Calculations on rock-salt NbC (Fm-3m) with r²SCAN yield a shear modulus of elasticity of 214.7 GPa and a Young's modulus of 524 GPa. In the lab, it shows a shear modulus of 188 GPa (B1, 300 K) and a Young's modulus of 580 GPa.
With r²SCAN, we obtain for LaFeC2 (Amm2, orthorhombic) a largest atom-resolved magnetic moment of 1.98 μ_B, a μ0M of 0.00 T, a magnitude of the spin polarization at the Fermi level of 0.00 % and an energy advantage of parallel spin alignment over the best alternative arrangement of -115.7 meV per magnetic atom.